First-principles data

We ran r²SCAN on Lu3Y13O24 (P1) (remark: signs depend on the cell's orientation) and found that its piezoelectric matrix element d21 (strain-charge form) is 0.0 pC/N, its piezoelectric matrix element d22 (strain-charge form) is -0.1 pC/N, its piezoelectric matrix element d23 (strain-charge form) is 0.1 pC/N, its piezoelectric matrix element d24 (strain-charge form) is 0.1 pC/N, its piezoelectric matrix element d25 (strain-charge form) is 0.1 pC/N and its piezoelectric matrix element d26 (strain-charge form) is 0.1 pC/N. When CaAlAsO (P6₃mc, #186) is calculated with r²SCAN (remark: signs depend on the cell's orientation), the piezoelectric matrix element d15 (strain-charge form) is 10.8 pC/N, the piezoelectric matrix element d31 (strain-charge form) is 3.5 pC/N and the piezoelectric matrix element d33 (strain-charge form) is -5.2 pC/N. When SrSi₇P₁₀ (P1, #1) is calculated with r²SCAN (remark: signs depend on the cell's orientation), the piezoelectric matrix element d11 (strain-charge form) is 1.8 pC/N, the piezoelectric matrix element d12 (strain-charge form) is 3.4 pC/N, the piezoelectric matrix element d13 (strain-charge form) is -4.6 pC/N, the piezoelectric matrix element d14 (strain-charge form) is 2.1 pC/N, the piezoelectric matrix element d15 (strain-charge form) is 12.6 pC/N and the piezoelectric matrix element d16 (strain-charge form) is -1.4 pC/N. We ran r²SCAN+U and HSE06 on Mg₂InWO₆ (P1, #1) (remark: signs depend on the cell's orientation) and found that its piezoelectric matrix element d21 (strain-charge form) is -2.8 pC/N, its piezoelectric matrix element d22 (strain-charge form) is 2.2 pC/N, its piezoelectric matrix element d23 (strain-charge form) is -0.2 pC/N, its piezoelectric matrix element d24 (strain-charge form) is 4.3 pC/N, its piezoelectric matrix element d25 (strain-charge form) is -2.7 pC/N and its piezoelectric matrix element d26 (strain-charge form) is 4.6 pC/N. When CaLaFeSnO₆ (Pc, #7) is calculated with r²SCAN+U and HSE06 (remark: signs depend on the cell's orientation), the piezoelectric matrix element d31 (strain-charge form) is -0.3 pC/N, the piezoelectric matrix element d32 (strain-charge form) is 0.2 pC/N, the piezoelectric matrix element d33 (strain-charge form) is 0.2 pC/N and the piezoelectric matrix element d35 (strain-charge form) is 1.9 pC/N. We ran r²SCAN on NaNbS₆ (Cc, #9) (remark: signs depend on the cell's orientation) and found that its piezoelectric matrix element d11 (strain-charge form) is -20.1 pC/N, its piezoelectric matrix element d12 (strain-charge form) is 10.9 pC/N, its piezoelectric matrix element d13 (strain-charge form) is 5.0 pC/N, its piezoelectric matrix element d15 (strain-charge form) is 14.3 pC/N, its piezoelectric matrix element d24 (strain-charge form) is -4.1 pC/N and its piezoelectric matrix element d26 (strain-charge form) is -0.2 pC/N. We ran r²SCAN on ZnSiAsP (I212121) (remark: signs depend on the cell's orientation) and found that its piezoelectric matrix element d14 (strain-charge form) is 0.6 pC/N, its piezoelectric matrix element d25 (strain-charge form) is 0.5 pC/N and its piezoelectric matrix element d36 (strain-charge form) is 1.8 pC/N. We ran r²SCAN+U and HSE06 on CaLaMnSnO6 (P1) (remark: signs depend on the cell's orientation) and found that its piezoelectric matrix element d31 (strain-charge form) is 0.0 pC/N, its piezoelectric matrix element d32 (strain-charge form) is -0.4 pC/N, its piezoelectric matrix element d33 (strain-charge form) is 0.2 pC/N, its piezoelectric matrix element d34 (strain-charge form) is 0.0 pC/N, its piezoelectric matrix element d35 (strain-charge form) is -2.1 pC/N and its piezoelectric matrix element d36 (strain-charge form) is -1.3 pC/N. When HgBeS₂ (Cm, #8) is calculated with r²SCAN (remark: signs depend on the cell's orientation), the piezoelectric matrix element d31 (strain-charge form) is -0.3 pC/N, the piezoelectric matrix element d32 (strain-charge form) is -1.7 pC/N, the piezoelectric matrix element d33 (strain-charge form) is 1.4 pC/N and the piezoelectric matrix element d35 (strain-charge form) is -7.7 pC/N. When chalcopyrite CuAlTe₂ is calculated with r²SCAN+rVV10 and r²SCAN (remark: signs depend on the cell's orientation), the piezoelectric matrix element d14 (strain-charge form) is -0.8 pC/N and the piezoelectric matrix element d36 (strain-charge form) is -0.6 pC/N. We ran r²SCAN+U and HSE06 on Fe₂ScSnO₆ (P1, #1) (remark: signs depend on the cell's orientation) and found that its piezoelectric matrix element d31 (strain-charge form) is 0.9 pC/N, its piezoelectric matrix element d32 (strain-charge form) is 0.0 pC/N, its piezoelectric matrix element d33 (strain-charge form) is 0.6 pC/N, its piezoelectric matrix element d34 (strain-charge form) is -0.8 pC/N, its piezoelectric matrix element d35 (strain-charge form) is 2.4 pC/N and its piezoelectric matrix element d36 (strain-charge form) is -0.6 pC/N. We ran r²SCAN+U and HSE06 on Sr₃Fe₃TaSi₂O₁₄ (P321, #150) (remark: signs depend on the cell's orientation) and found that its piezoelectric matrix element d11 (strain-charge form) is -7.3 pC/N and its piezoelectric matrix element d14 (strain-charge form) is -1.7 pC/N. When wurtzite LiBr is calculated with r²SCAN (remark: signs depend on the cell's orientation), the piezoelectric matrix element d15 (strain-charge form) is -15.3 pC/N, the piezoelectric matrix element d31 (strain-charge form) is -8.0 pC/N and the piezoelectric matrix element d33 (strain-charge form) is 16.3 pC/N. We ran r²SCAN on CaAg₂GeS₄ (I222, #23) (remark: signs depend on the cell's orientation) and found that its piezoelectric matrix element d14 (strain-charge form) is 64.4 pC/N, its piezoelectric matrix element d25 (strain-charge form) is 29.7 pC/N and its piezoelectric matrix element d36 (strain-charge form) is 64.2 pC/N. We ran r²SCAN+rVV10 and r²SCAN on ordered CuGaTe₁.₅S₀.₅ (C2, #5) (remark: signs depend on the cell's orientation) and found that its piezoelectric matrix element d14 (strain-charge form) is -1.9 pC/N, its piezoelectric matrix element d16 (strain-charge form) is 1.9 pC/N, its piezoelectric matrix element d21 (strain-charge form) is 1.1 pC/N, its piezoelectric matrix element d22 (strain-charge form) is -0.1 pC/N, its piezoelectric matrix element d23 (strain-charge form) is 0.1 pC/N and its piezoelectric matrix element d25 (strain-charge form) is -2.4 pC/N. We ran PBEsol+U on Ba3Fe2PtO9 (P63mc) (remark: signs depend on the cell's orientation) and found that its piezoelectric matrix element d15 (strain-charge form) is 11.3 pC/N, its piezoelectric matrix element d31 (strain-charge form) is 0.9 pC/N and its piezoelectric matrix element d33 (strain-charge form) is 2.0 pC/N. We ran r²SCAN on Y₁₁Nb₃O₂₄ (P1, #1) (remark: signs depend on the cell's orientation) and found that its piezoelectric matrix element d11 (strain-charge form) is -1.3 pC/N, its piezoelectric matrix element d12 (strain-charge form) is 0.0 pC/N, its piezoelectric matrix element d13 (strain-charge form) is -0.6 pC/N, its piezoelectric matrix element d14 (strain-charge form) is -6.4 pC/N, its piezoelectric matrix element d15 (strain-charge form) is 0.6 pC/N and its piezoelectric matrix element d16 (strain-charge form) is -0.3 pC/N. We ran r²SCAN on CaMg₂WN₄ (Pmn2₁, #31) (remark: signs depend on the cell's orientation) and found that its piezoelectric matrix element d15 (strain-charge form) is 1.5 pC/N, its piezoelectric matrix element d24 (strain-charge form) is 7.8 pC/N, its piezoelectric matrix element d31 (strain-charge form) is 8.5 pC/N, its piezoelectric matrix element d32 (strain-charge form) is 2.8 pC/N and its piezoelectric matrix element d33 (strain-charge form) is -15.0 pC/N. We ran r²SCAN+U and HSE06 on LiV₂O₅ (Pmn2₁, #31) (remark: signs depend on the cell's orientation) and found that its piezoelectric matrix element d15 (strain-charge form) is -12.8 pC/N, its piezoelectric matrix element d24 (strain-charge form) is -6.1 pC/N, its piezoelectric matrix element d31 (strain-charge form) is 2.8 pC/N, its piezoelectric matrix element d32 (strain-charge form) is -5.4 pC/N and its piezoelectric matrix element d33 (strain-charge form) is -6.2 pC/N. We ran r²SCAN on NaAlO₂ (Pna2₁, #33) (remark: signs depend on the cell's orientation) and found that its piezoelectric matrix element d15 (strain-charge form) is -9.1 pC/N, its piezoelectric matrix element d24 (strain-charge form) is -5.2 pC/N, its piezoelectric matrix element d31 (strain-charge form) is 0.1 pC/N, its piezoelectric matrix element d32 (strain-charge form) is -7.7 pC/N and its piezoelectric matrix element d33 (strain-charge form) is 9.4 pC/N. When Zr₁₅VO₃₂ (P1, #1) is calculated with r²SCAN+U and HSE06 (remark: signs depend on the cell's orientation), the piezoelectric matrix element d31 (strain-charge form) is 0.5 pC/N, the piezoelectric matrix element d32 (strain-charge form) is 0.0 pC/N, the piezoelectric matrix element d33 (strain-charge form) is 0.1 pC/N, the piezoelectric matrix element d34 (strain-charge form) is -0.8 pC/N, the piezoelectric matrix element d35 (strain-charge form) is -1.7 pC/N and the piezoelectric matrix element d36 (strain-charge form) is -0.4 pC/N. When Ag3SF (R3) is calculated with r²SCAN (remark: signs depend on the cell's orientation), the piezoelectric matrix element d11 (strain-charge form) is -17.5 pC/N, the piezoelectric matrix element d14 (strain-charge form) is 27.2 pC/N, the piezoelectric matrix element d15 (strain-charge form) is -25.4 pC/N, the piezoelectric matrix element d22 (strain-charge form) is -5.9 pC/N, the piezoelectric matrix element d31 (strain-charge form) is -22.2 pC/N and the piezoelectric matrix element d33 (strain-charge form) is 28.0 pC/N. We ran r²SCAN+rVV10 and r²SCAN on ordered Sn₀.₇₅Ge₀.₂₅Se (Pm, #6) (remark: signs depend on the cell's orientation) and found that its piezoelectric matrix element d11 (strain-charge form) is 13.9 pC/N, its piezoelectric matrix element d12 (strain-charge form) is -3.7 pC/N, its piezoelectric matrix element d13 (strain-charge form) is -3.7 pC/N, its piezoelectric matrix element d15 (strain-charge form) is -2.5 pC/N, its piezoelectric matrix element d24 (strain-charge form) is -1.2 pC/N and its piezoelectric matrix element d26 (strain-charge form) is 7.4 pC/N. We ran r²SCAN on Sr₂La₂MgTi₃O₁₂ (P1, #1) (remark: signs depend on the cell's orientation) and found that its piezoelectric matrix element d11 (strain-charge form) is -16.0 pC/N, its piezoelectric matrix element d12 (strain-charge form) is -8.9 pC/N, its piezoelectric matrix element d13 (strain-charge form) is 5.9 pC/N, its piezoelectric matrix element d14 (strain-charge form) is 0.9 pC/N, its piezoelectric matrix element d15 (strain-charge form) is -5.9 pC/N and its piezoelectric matrix element d16 (strain-charge form) is -6.7 pC/N.